DFT results

crystal; symmetry; case; method; remark; result
tetragonal ZrNbMn2; P4/mmm; (110) surface, film thickness 6.5 Å; GGA-PBEsol; -; "DOS near EF (about ±0.2 eV) 1.125 states/eV per atom; spin polarization near the Fermi level -43.07 %; highest spin magnetic moment among all atomic sites 1.986 Bohr magnetons"
monoclinic Mg2CdZn3S6; Cm; neutral Cd_Mg (site 2 of 2), supercell of 24 atoms; AM05; -; "computed largest eigenvalue gap in the neighborhood of the Fermi level 2.245 eV; computed occupied-unoccupied gap 2.245 eV"
tetragonal Mg4LaGa3; P4/mmm; neutral V_Ga (9-fold site), supercell of 32 atoms; r2SCAN meta-GGA; -; maximum change in position of a host atom 0.241 angstrom
tetragonal SrHF; P4/nmm; (100) surface, film thickness 14.3 Å; GGA-PBEsol; -; EA 0.96 eV
monoclinic TiS3; P21/m; Pt_S (site 1 of 3), sublattice concentration 1/24; r2SCAN+rVV10; -; energy of substitution 1.23 eV
orthorhombic Zr3MoV2Si3; Amm2; -; PET-OMat-S (machine-learned potential); -; Debye temperature from elastic constants 469.8 K
In4AlPAs4; I-4m2; (100) surface, 8.4 Å film; GGA-PBEsol; -; valence band maximum below the vacuum level 5.03 eV
orthorhombic Ba4SrTe5; Fmmm; As_Te (next to 5 Ba and 1 Sr), sublattice concentration 1/15; TASK; -; "computed largest eigenvalue gap in the neighborhood of the Fermi level 2.648 eV; computed occupied-unoccupied gap 0.000 eV"
GeTe; -; Se_Te in a sheet, dopant: Se, 6.25%; HISS+SOC; -; "computed largest eigenvalue gap in the neighborhood of the Fermi level 2.402 eV; computed occupied-unoccupied gap 2.402 eV"
monoclinic TiPd4Au3; C2/m; Ni_Au (next to 4 Au and 8 Pd), sublattice concentration 1/12; HSE06 hybrid DFT; -; DOS near EF (about ±0.4 eV) 0.415 states/eV per atom
Ca2PtO4; Pbam; (100) surface, 14.3 Å film; SCAN+rVV10; doubtful: it includes the strain energy of another functional's geometry; surface energy 2.22 J/m2
orthorhombic Li4CuNCl2; Immm; -; HSEsol; -; computed min. direct gap 2.375 eV